Compound  Case  Theory  Remark  Initial-state O 1s binding-energy shift (relative to its element's mean in the defect-free film) [eV]  Initial-state O 1s binding-energy shift (relative to the same atom without the defect) [eV]
a-InGaZnO (In:Ga:Zn = 3:1:1)  O atom (bonded to 1 In and 2 Ga; 2.55 Å from the defect) at an O vacancy with one H 3.6 Å away (charge -1; as H on metal; the missing O was bonded to 3 In; the metals nearest to the vacant site are Ga at 1.7 Å, In at 1.7 Å, In at 2.3 Å, In at 3.1 Å and In at 3.1 Å)  r²SCAN  not checked against measurements; a learned potential made the glass; it may ionize in a larger cell; metals trap two of the electrons, and in HSE06 such forms are almost never as stable as charge +1; without the cell's charged background, about 0.2 eV higher per unit of positive charge; with the core hole its sign may differ  -0.53  -0.22
amorphous indium zinc oxide with an atomic In:Zn ratio of 5:1  O atom (bonded to 4 In; 3.57 Å from the defect) at interstitial H (charge -1; as a hydroxyl; nearest metals Zn at 2.4 Å, In at 2.6 Å, In at 2.9 Å, In at 3.0 Å and In at 3.0 Å)  r²SCAN  not checked against measurements; a learned potential made the glass; the structure isn't a minimum in HSE06; it may ionize in a larger cell; metals trap two of the electrons, and in HSE06 such forms are almost never as stable as charge +1; includes a lasting rearrangement of the glass; without the cell's charged background, about 0.2 eV higher per unit of positive charge; with the core hole its sign may differ  0.01  -0.02
amorphous In-Ga-Zn oxide (In:Ga:Zn = 1:1:2)  O atom (bonded to 1 In, 1 Ga and 2 Zn; to 1 In and 2 Zn without the defect; 2.49 Å from the defect) at an O vacancy with one H 4.8 Å away (charge -1; as H on metal; the missing O was bonded to 1 In and 2 Zn; the metals nearest to the vacant site are In at 1.4 Å, Zn at 2.0 Å, Zn at 2.5 Å, Zn at 3.1 Å and Zn at 3.3 Å)  r²SCAN  not checked against measurements; a learned potential made the glass; metals trap two of the electrons, and in HSE06 such forms are almost never as stable as charge +1; without the cell's charged background, about 0.2 eV higher per unit of positive charge; with the core hole its sign may differ  -0.71  -0.10
amorphous gallium zinc oxide with an atomic Ga:Zn ratio of 5:1  O atom (bonded to 3 Ga and 1 Zn; 2.95 Å from the defect) at an O vacancy holding one H (charge -1; as H on metal; the missing O was bonded to 3 Ga; nearest metals Ga at 1.9 Å, Ga at 2.0 Å, Ga at 2.5 Å, Ga at 2.9 Å and Zn at 3.0 Å)  r²SCAN  not checked against measurements; a learned potential made the glass; metals trap two of the electrons; includes a lasting rearrangement of the glass; without the cell's charged background, about 0.2 eV higher per unit of positive charge; with the core hole its sign may differ  0.93  0.19
amorphous In-Ga-Zn oxide (In:Ga:Zn = 2:1:3)  O atom (bonded to 2 In and 1 Ga; 3.17 Å from the defect) at interstitial H (charge -1; as H on metal; nearest metals In at 1.9 Å, In at 2.0 Å, In at 3.0 Å, Zn at 3.5 Å and Zn at 3.6 Å)  r²SCAN  not checked against measurements; a learned potential made the glass; usually not the lowest form at this charge; includes a lasting rearrangement of the glass; without the cell's charged background, about 0.2 eV higher per unit of positive charge; with the core hole its sign may differ  -0.22  -0.07
a-InGaZnO (In:Ga:Zn = 3:2:1)  O atom (bonded to 2 In and 1 Ga; 2.90 Å from the defect) at an O vacancy (charge 0; the missing O was bonded to 1 In, 1 Ga and 2 Zn; nearest metals Ga at 1.7 Å, Zn at 2.0 Å, In at 2.4 Å, Zn at 2.5 Å and Ga at 3.2 Å)  r²SCAN  not checked against measurements; a learned potential made the glass; with the core hole its sign may differ  -0.35  0.13
a-InGaZnO (In:Ga:Zn = 4:1:1)  O atom (bonded to 3 In and 1 Zn; 3.75 Å from the defect) at two interstitial H from a split H2 (charge 0; as one H on metal and a hydroxyl; the metals nearest to either H are In at 1.8 Å, In at 2.6 Å, In at 2.6 Å, In at 2.6 Å and In at 2.7 Å)  r²SCAN  not checked against measurements; a learned potential made the glass; with the core hole its sign may differ  -0.48  -0.08
glassy In2O3  O atom (bonded to 3 In; 3.00 Å from the defect) at an O vacancy (charge 0; the missing O was bonded to 3 In; nearest metals In at 1.8 Å, In at 2.0 Å, In at 2.6 Å, In at 3.5 Å and In at 3.8 Å)  r²SCAN  not checked against measurements; a learned potential made the glass; the structure isn't a minimum in HSE06; with the core hole its sign may differ  -0.07  0.31
a-InGaZnO (In:Ga:Zn = 2:3:1)  O atom (bonded to 2 In and 1 Ga; 2.97 Å from the defect) at an O vacancy holding two H (charge 0; as two H on metals; the missing O was bonded to 2 In and 2 Ga; nearest metals Ga at 2.2 Å, In at 2.3 Å, In at 2.4 Å, Ga at 2.5 Å and In at 3.4 Å)  r²SCAN  not checked against measurements; a learned potential made the glass; with the core hole its sign may differ  -0.51  -0.13
glassy Ga2O3  O atom (bonded to 3 Ga; 3.62 Å from the defect) at an O vacancy (charge +2; the missing O was bonded to 3 Ga; nearest metals Ga at 1.4 Å, Ga at 2.0 Å, Ga at 2.3 Å, Ga at 2.7 Å and Ga at 3.3 Å)  r²SCAN  not checked against measurements; a learned potential made the glass; without the cell's charged background, about 0.2 eV higher per unit of positive charge; with the core hole its sign may differ  -0.02  -0.29
amorphous indium gallium oxide with an atomic In:Ga ratio of 1:2  O atom (bonded to 1 In and 2 Ga; 2.99 Å from the defect) at an O vacancy holding one H (charge +1; as H on metal; the missing O was bonded to 1 In and 2 Ga; nearest metals Ga at 1.7 Å, In at 2.0 Å, Ga at 2.6 Å, Ga at 3.3 Å and In at 3.4 Å)  r²SCAN  not checked against measurements; a learned potential made the glass; without the cell's charged background, about 0.2 eV higher per unit of positive charge; with the core hole its sign may differ  0.50  -0.03
amorphous gallium zinc oxide with an atomic Ga:Zn ratio of 1:1  O atom (bonded to 1 Ga and 2 Zn; 3.86 Å from the defect) at an O vacancy holding two H (charge +2; as one H on metal and a hydroxyl; the missing O was bonded to 2 Ga and 1 Zn; nearest metals Zn at 1.7 Å, Ga at 1.8 Å, Ga at 3.0 Å, Ga at 3.1 Å and Ga at 3.6 Å)  r²SCAN  not checked against measurements; a learned potential made the glass; includes a lasting rearrangement of the glass; without the cell's charged background, about 0.2 eV higher per unit of positive charge; with the core hole its sign may differ  -0.39  0.02
amorphous indium gallium oxide with an atomic In:Ga ratio of 3:1  O atom (bonded to 4 In; 2.60 Å from the defect) at an O vacancy with one H 3.2 Å away (charge -1; as H on metal; the missing O was bonded to 4 In; the metals nearest to the vacant site are In at 1.8 Å, In at 1.8 Å, In at 2.4 Å, In at 3.8 Å and In at 3.8 Å)  r²SCAN  not checked against measurements; a learned potential made the glass; metals trap two of the electrons, and in HSE06 such forms are almost never as stable as charge +1; without the cell's charged background, about 0.2 eV higher per unit of positive charge; with the core hole its sign may differ  -0.37  -0.61
amorphous indium zinc oxide with an atomic In:Zn ratio of 1:5  O atom (bonded to 1 In and 3 Zn; 3.62 Å from the defect) at an O vacancy with one H 2.7 Å away (charge -1; as H on metal; the missing O was bonded to 4 Zn; the metals nearest to the vacant site are Zn at 1.6 Å, Zn at 1.7 Å, Zn at 1.7 Å, Zn at 2.8 Å and Zn at 3.1 Å)  r²SCAN  not checked against measurements; a learned potential made the glass; metals trap two of the electrons, and in HSE06 such forms are almost never as stable as charge +1; without the cell's charged background, about 0.2 eV higher per unit of positive charge; with the core hole its sign may differ  -0.07  0.04
a-InGaZnO (In:Ga:Zn = 1:1:4)  O atom (bonded to 1 In, 1 Ga and 2 Zn; 3.64 Å from the defect) at an O vacancy (charge +2; the missing O was bonded to 1 In, 1 Ga and 2 Zn; nearest metals Zn at 2.1 Å, Zn at 2.3 Å, Ga at 2.3 Å, In at 2.6 Å and Ga at 2.9 Å)  r²SCAN  not checked against measurements; a learned potential made the glass; without the cell's charged background, about 0.2 eV higher per unit of positive charge; with the core hole its sign may differ  0.60  0.10
amorphous indium zinc oxide with an atomic In:Zn ratio of 1:2  O atom (bonded to 2 In and 2 Zn; 2.68 Å from the defect) at an O vacancy holding one H (charge +1; as H on metal; the missing O was bonded to 2 In and 2 Zn; nearest metals Zn at 1.9 Å, In at 2.3 Å, Zn at 2.6 Å, In at 2.7 Å and Zn at 3.1 Å)  r²SCAN  not checked against measurements; a learned potential made the glass; without the cell's charged background, about 0.2 eV higher per unit of positive charge; with the core hole its sign may differ  0.62  0.30
amorphous gallium zinc oxide with an atomic Ga:Zn ratio of 2:1  O atom (bonded to 3 Ga; 3.32 Å from the defect) at an O vacancy (charge +2; the missing O was bonded to 2 Ga and 2 Zn; nearest metals Ga at 2.2 Å, Zn at 2.4 Å, Ga at 2.4 Å, Zn at 2.7 Å and Zn at 2.8 Å)  r²SCAN  not checked against measurements; a learned potential made the glass; without the cell's charged background, about 0.2 eV higher per unit of positive charge; with the core hole its sign may differ  -0.01  -0.05
a-InGaZnO (In:Ga:Zn = 1:2:1)  O atom (bonded to 1 In, 1 Ga and 1 Zn; 2.55 Å from the defect) at interstitial H (charge -1; as a hydroxyl; nearest metals In at 2.5 Å, Zn at 2.6 Å, In at 2.7 Å, In at 2.7 Å and Zn at 2.8 Å)  r²SCAN  not checked against measurements; a learned potential made the glass; it may ionize in a larger cell; metals trap two of the electrons, and in HSE06 such forms are almost never as stable as charge +1; includes a lasting rearrangement of the glass; without the cell's charged background, about 0.2 eV higher per unit of positive charge; with the core hole its sign may differ  -0.30  -0.35
amorphous indium zinc oxide with an atomic In:Zn ratio of 1:1  O atom (bonded to 1 In and 3 Zn; 3.15 Å from the defect) at interstitial H (charge +1; as a hydroxyl; nearest metals Zn at 2.5 Å, Zn at 2.5 Å, Zn at 2.5 Å, In at 2.7 Å and In at 2.8 Å)  r²SCAN  not checked against measurements; a learned potential made the glass; includes a lasting rearrangement of the glass; without the cell's charged background, about 0.2 eV higher per unit of positive charge; with the core hole its sign may differ  0.80  0.29
amorphous phase of InGaZnO4 (3 K/ps quench)  O atom (neighbours Zn at 2.03 Å (which has 3 O), In at 2.15 Å (6 O), In at 2.16 Å (6 O), In at 2.31 Å (6 O); 2.64 Å from the defect) at an O vacancy with one H 2.2 Å away (charge -1; as H on metal; the missing O was bonded to 2 Ga and 1 Zn; the metals nearest to the vacant site are Ga at 1.6 Å, Ga at 1.6 Å, Zn at 2.1 Å, Ga at 3.2 Å and Zn at 3.4 Å)  r²SCAN  not checked against measurements; a learned potential made the glass; metals trap two of the electrons, and in HSE06 such forms are almost never as stable as charge +1; without the cell's charged background, about 0.2 eV higher per unit of positive charge; with the core hole its sign may differ  -0.42  -0.58
a-InGaZnO (In:Ga:Zn = 5:1:3)  O atom (bonded to 2 In and 1 Zn; 3.08 Å from the defect) at an O vacancy (charge +2; the missing O was bonded to 2 In and 2 Zn; nearest metals Zn at 2.4 Å, In at 2.6 Å, Zn at 2.6 Å, In at 2.7 Å and In at 3.3 Å)  r²SCAN  not checked against measurements; a learned potential made the glass; includes a lasting rearrangement of the glass; without the cell's charged background, about 0.2 eV higher per unit of positive charge; with the core hole its sign may differ  0.19  0.07
amorphous gallium zinc oxide with an atomic Ga:Zn ratio of 1:2  O atom (bonded to 1 Ga and 3 Zn; 3.37 Å from the defect) at an O vacancy (charge +2; the missing O was bonded to 4 Zn; nearest metals Zn at 2.2 Å, Zn at 2.6 Å, Zn at 2.8 Å, Ga at 3.1 Å and Zn at 3.3 Å)  r²SCAN  not checked against measurements; a learned potential made the glass; includes a lasting rearrangement of the glass; without the cell's charged background, about 0.2 eV higher per unit of positive charge; with the core hole its sign may differ  -0.02  0.12
amorphous indium zinc oxide with an atomic In:Zn ratio of 1:3  O atom (bonded to 3 In; to 3 In and 1 Zn without the defect; 3.95 Å from the defect) at interstitial H (charge -1; as a hydroxyl; nearest metals Zn at 2.5 Å, Zn at 2.6 Å, Zn at 2.7 Å, Zn at 2.7 Å and Zn at 2.8 Å)  r²SCAN  not checked against measurements; a learned potential made the glass; it may ionize in a larger cell; metals trap two of the electrons, and in HSE06 such forms are almost never as stable as charge +1; includes a lasting rearrangement of the glass; without the cell's charged background, about 0.2 eV higher per unit of positive charge; with the core hole its sign may differ  -0.83  -0.36
amorphous indium gallium oxide with an atomic In:Ga ratio of 1:1  O atom (bonded to 2 Ga; to 3 Ga without the defect; 2.64 Å from the defect) at an O vacancy holding one H (charge -1; as H on metal; the missing O was bonded to 2 In and 2 Ga; nearest metals Ga at 2.3 Å, In at 2.3 Å, Ga at 2.5 Å, In at 2.7 Å and Ga at 2.8 Å)  r²SCAN  not checked against measurements; a learned potential made the glass; it may ionize in a larger cell; metals trap two of the electrons, and in HSE06 such forms are almost never as stable as charge +1; without the cell's charged background, about 0.2 eV higher per unit of positive charge; with the core hole its sign may differ  -0.21  -0.37
amorphous indium gallium oxide with an atomic In:Ga ratio of 2:1  O atom (bonded to 3 In; 3.80 Å from the defect) at interstitial H (charge -1; as a hydroxyl; nearest metals In at 2.8 Å, In at 2.8 Å, In at 3.0 Å, In at 3.0 Å and In at 3.2 Å)  r²SCAN  not checked against measurements; a learned potential made the glass; metals trap two of the electrons, and in HSE06 such forms are almost never as stable as charge +1; includes a lasting rearrangement of the glass; without the cell's charged background, about 0.2 eV higher per unit of positive charge; with the core hole its sign may differ  -0.39  -0.05
a-InGaZnO (In:Ga:Zn = 1:4:1)  O atom (bonded to 2 Ga and 1 Zn; 2.37 Å from the defect) at interstitial H (charge -1; as a hydroxyl; nearest metals Ga at 2.4 Å, Ga at 2.6 Å, Zn at 2.7 Å, Ga at 2.8 Å and In at 3.0 Å)  r²SCAN  not checked against measurements; a learned potential made the glass; it may ionize in a larger cell; metals trap two of the electrons, and in HSE06 such forms are almost never as stable as charge +1; without the cell's charged background, about 0.2 eV higher per unit of positive charge; with the core hole its sign may differ  -0.43  -0.53
a-InGaZnO (In:Ga:Zn = 1:3:6)  O atom (bonded to 1 In, 1 Ga and 1 Zn; 3.98 Å from the defect) at an O vacancy with one H 2.3 Å away (charge -1; as H on metal; the missing O was bonded to 1 Ga and 3 Zn; the metals nearest to the vacant site are Ga at 1.5 Å, Zn at 1.7 Å, Zn at 1.7 Å, Zn at 2.6 Å and In at 3.4 Å)  r²SCAN  not checked against measurements; a learned potential made the glass; metals trap two of the electrons, and in HSE06 such forms are almost never as stable as charge +1; without the cell's charged background, about 0.2 eV higher per unit of positive charge; with the core hole its sign may differ  -0.26  -0.11
a-InGaZnO (In:Ga:Zn = 3:1:2)  O atom (bonded to 1 Ga and 2 Zn; 3.49 Å from the defect) at interstitial H (charge -1; as H on metal; nearest metals Ga at 1.7 Å, In at 1.9 Å, In at 2.3 Å, Zn at 3.2 Å and Ga at 3.5 Å)  r²SCAN  not checked against measurements; a learned potential made the glass; usually not the lowest form at this charge; without the cell's charged background, about 0.2 eV higher per unit of positive charge; with the core hole its sign may differ  -0.16  0.10
amorphous In-Ga-Zn oxide (In:Ga:Zn = 10:1:1)  O atom (bonded to 3 In and 1 Zn; 3.73 Å from the defect) at interstitial H (charge +1; as a hydroxyl; nearest metals In at 2.6 Å, In at 2.6 Å, Zn at 2.7 Å, In at 2.8 Å and In at 3.3 Å)  r²SCAN  not checked against measurements; a learned potential made the glass; without the cell's charged background, about 0.2 eV higher per unit of positive charge; with the core hole its sign may differ  -0.33  -0.08
a-InGaZnO (In:Ga:Zn = 5:1:6)  O atom (bonded to 2 In, 1 Ga and 1 Zn; 3.94 Å from the defect) at an O vacancy with one H 2.7 Å away (charge -1; as H on metal; the missing O was bonded to 1 In and 3 Zn; the metals nearest to the vacant site are Zn at 1.6 Å, Zn at 1.8 Å, In at 2.0 Å, Zn at 2.2 Å and Zn at 3.1 Å)  r²SCAN  not checked against measurements; a learned potential made the glass; it may ionize in a larger cell; metals trap two of the electrons, and in HSE06 such forms are almost never as stable as charge +1; without the cell's charged background, about 0.2 eV higher per unit of positive charge; with the core hole its sign may differ  0.07  -0.01
amorphous indium gallium oxide with an atomic In:Ga ratio of 1:5  O atom (bonded to 3 Ga; 3.53 Å from the defect) at an O vacancy (charge +2; the missing O was bonded to 3 Ga; nearest metals Ga at 1.8 Å, Ga at 2.3 Å, Ga at 2.4 Å, Ga at 2.5 Å and In at 3.5 Å)  r²SCAN  not checked against measurements; a learned potential made the glass; without the cell's charged background, about 0.2 eV higher per unit of positive charge; with the core hole its sign may differ  0.36  0.29
amorphous gallium zinc oxide with an atomic Ga:Zn ratio of 1:5  O atom (bonded to 4 Zn; 3.42 Å from the defect) at an O vacancy holding one H (charge -1; as H on metal; the missing O was bonded to 4 Zn; nearest metals Zn at 1.6 Å, Zn at 1.8 Å, Zn at 2.1 Å, Zn at 2.3 Å and Zn at 3.1 Å)  r²SCAN  not checked against measurements; a learned potential made the glass; it may ionize in a larger cell; metals trap two of the electrons, and in HSE06 such forms are almost never as stable as charge +1; without the cell's charged background, about 0.2 eV higher per unit of positive charge; with the core hole its sign may differ  -0.61  -0.05